According to r2SCAN+rVV10, a neutral Sn atom on Si's site in H/3C-SiC(001)-2×1 (in-plane supercell area 1.52 nm²) (remark: this method missed its lab check) has a segregation energy from the ninth to the top atomic layer, negative if favourable of -1.42 eV, an energy of the atom in the third layer between the dimer rows relative to the ninth layer of -0.20 eV and a layer-9-to-layer-3 segregation energy, beneath-dimer-row position, negative values favour segregation of -0.03 eV.